1. amorphous InGaZnO4 of low density (5.24 g/cm³), O atom (bonded to 1 In, 1 Ga and 1 Zn; 2.63 Å from the defect) at an O vacancy holding two H (charge +2; as one H on metal and a hydroxyl; the missing O was bonded to 2 In and 2 Zn; nearest metals In at 2.0 Å, In at 2.2 Å, Zn at 2.2 Å, Zn at 2.3 Å and Ga at 3.4 Å): r2SCAN (remark: such values missed their lab check; a learned potential made the glass; the sign means little, as η is near 1) quadrupole coupling C_Q of ¹⁷O 2.60 MHz, field-gradient asymmetry η 0.97
2. methylated amorphous SiO2 (a model of SiOCH), with 2.8 Si-CH3 and 1.4 OH per nm², reaction O-[C3H9Si]* + RuCpEt(CO)2 → O-Ru(C5H5)(CO)2* + [C3H9Si]Et (RuCpEt(CO)2 = dicarbonyl(cyclopentadienyl)(ethyl)ruthenium) at a full inhibitor layer of (dimethylamino)trimethylsilane (bound by SiMe3(NMe2) + H* → SiC3H9* + C2H7N; 0.7 per nm²), 1.45 nm² cell: optB88-vdW//r²SCAN+rVV10 (remark: not checked against measurements; a spectator ligand has slipped on or left its metal; one patch of a glass that a learned potential made; the slab may have a lower form) reaction energy (from the separated reactants to the adsorbed products) 1.38 eV, reaction energy (from the separated reactants to the separated products) 2.32 eV
3. heavily doped GaAs (F-43m) with 3.12% substitution of Ga by Ge ([Ge] = 6.9×10²⁰ cm⁻³), non-SOC calculation, ordered array of neutral impurities, host at its undoped r2SCAN lattice constants: HSE06 on r²SCAN geometries (remark: this method missed its lab check; the sampled k-points may miss some valleys) rise of the absorption edge (undoped host with as many electrons in jellium) 0.771 eV, optical effective mass (undoped host with as many electrons in jellium) 0.194 m_e, unscreened plasma energy (undoped host with as many electrons in jellium) 2.21 eV
4. monoclinic hafnia (P2₁/c, no. 14), Ti_Hf, charge +1, spin 1/2, about C1 symmetry, nucleus: Hf with 7 O at 2.03 to 2.23 Å, 2.23 Å from the atom with the most spin: r²SCAN on HSE06 geometries net spin on the atom (in its Voronoi cell) -0.012 electrons